At the DFT (r2SCAN) level, the (001) facet of TbNi2Si2 (space group I4/mmm) (NM calculation) shows a surface energy γ of 1.89 J/m2.
At the DFT (r2SCAN) level, the (311) facet of HfTiW4 (space group F-43m) shows a surface energy γ of 3.16 J/m2.
At the r2SCAN+rVV10 level, the (12-30) facet of CsSn6Te8 (space group P-3) (remark: perhaps lowered by a distortion) shows a surface energy γ of 0.35 J/m2.
At the DFT (r2SCAN) level, the (221) facet of Sr4Fe4O11 (space group Cmmm) (remark: may be polar) shows a surface energy γ of 1.12 J/m2.
At the DFT (r2SCAN) level, the (211) surface of Ta2NbB2 (space group P4/mbm) shows a surface energy γ of 3.28 J/m2.
At the DFT (r2SCAN) level, the (101) facet of ZrMoGe (space group Pnma) shows a surface energy γ of 2.13 J/m2.
At the DFT (r2SCAN) level, the (100) surface of ZnCo2O4 (space group Fd-3m) (no spin) shows a surface energy γ of 2.00 J/m2.
At the r2SCAN+rVV10 level, the (101) facet of Cu2GeSe4 (space group I-42m) shows a surface energy γ of 0.48 J/m2.
At the r2SCAN+rVV10 level, the (013) facet of Dy2Se2S (space group Pnma) shows a surface energy γ of 0.79 J/m2.
According to r2SCAN+rVV10, the (021) facet of Na2HgPb (space group Cmcm) has a surface energy γ of 0.51 J/m2.
According to DFT (r2SCAN), the (110) facet of antifluorite sodium oxide has a surface energy γ of 0.60 J/m2.
According to DFT (r2SCAN), the (11-20) facet of Co2Al5 (space group P63/mmc) (NM calculation) has a surface energy γ of 1.71 J/m2.
According to DFT (r2SCAN), the (110) facet of BaSrInSbO6 (space group F-43m) has a surface energy γ of 1.52 J/m2.
According to DFT (r2SCAN), the (100) facet of GeSeS (space group I212121) has a surface energy γ of 0.40 J/m2.
According to DFT (r2SCAN), the (101) surface of Ti6ON2 (space group P42/mnm) has a surface energy γ of 2.53 J/m2.
At the r2SCAN+rVV10 level, the (211) facet of CBTSe (space group Ama2) (remark: may be polar) shows a surface energy γ of 0.58 J/m2.
At the r2SCAN+rVV10 level, the (101) facet of orthorhombic calcium hafnate shows a surface energy γ of 1.62 J/m2.
According to r2SCAN+rVV10, the (112) surface of Ag2SbSe3 (space group Pnma) has a surface energy γ of 0.53 J/m2.
According to DFT (r2SCAN), the (11-20) facet of Y2Fe12Co5 (space group R-3m) has a surface energy γ of 2.10 J/m2.
At the DFT (r2SCAN) level, the (100) facet of Sc2ZnGe2 (space group P4/mbm) shows a surface energy γ of 1.25 J/m2.
According to DFT (r2SCAN), the (10-14) surface of Ba4TiSn3Si12O36 (space group P312) (remark: may be polar) has a surface energy γ of 1.37 J/m2.
At the DFT (r2SCAN) level, the (221) facet of Li2CuIn (space group F-43m) shows a surface energy γ of 0.83 J/m2.
At the DFT (r2SCAN) level, the (001) facet of NbPdSi (space group Pnma) shows a surface energy γ of 2.37 J/m2.
At the DFT (r2SCAN) level, the (201) facet of Sr2Ag5Cd5 (space group Cmmm) shows a surface energy γ of 0.78 J/m2.